Computed values

1. clean Si(100)-p(2×2) buckled-dimer surface after addition of 5.1 HF per nm², recoil ejection of SiF2 from the surface, kick along the outward normal to the group SiF2 as a whole, which has 2 Si-Si bonds to the surface and whose Si lies 1.37 Å below the highest atom, 1.18 nm² cell at 0 K: r2SCAN mean length of its Si-Si bonds to the surface (before the kick) 2.33 Å, mean Si-F bond length within the group (before the kick) 1.60 Å, net charge of the group from Bader analysis before the impulse -0.28 e